## single Ge vacancy in the near-interface region of Al2O3 on (001)-oriented Ge, 0.6 Å into the Ge from interface 1, the upper (001) face of Ge against Al2O3, at a site bonded to 2 Ge + 2 O
TASK results
remark: one site in one model; a metastable level in HSE06; the defect moves or rebonds away from this site; includes a wider rearrangement of the stack; its rebonding leaves an atom further out short of a bond; not converged with the cell's size; the same calculation in HSE06 missed its lab check
ε(-2/-3) − E_VBM, Ge: 0.68 eV

## H interstitial close to the Ge(001)/HfO2 interface, 0.2 Å into the amorphous HfO2 from interface 1, the upper (001) face of Ge against HfO2, bonded to 1 O at charge +1, bonded to 1 O at charge -1
HISS results
remark: one site in one model; includes a wider rearrangement of the stack; the H stays a proton, with its electrons on the stack's own atoms; not converged with the cell's size; the same calculation in HSE06 missed its lab check
ε(+1/-1) − E_VBM, Ge: 0.92 eV